1. low-density non-crystalline InGaZnO4 (mass density 5.53 g/cm³), Zn atom (bonded to 4 O; 3.98 Å from the defect) at an O vacancy holding one H (charge +1; as H on metal; the missing O was bonded to 3 Ga and 1 Zn; nearest metals Ga at 2.1 Å, Zn at 2.2 Å, Ga at 2.4 Å, Ga at 2.5 Å and Ga at 3.1 Å): LAK on r2SCAN geometries (remark: such values missed their lab check; a learned potential made the glass; the structure isn't a minimum in HSE06) quadrupole coupling C_Q of ⁶⁷Zn -27.2 MHz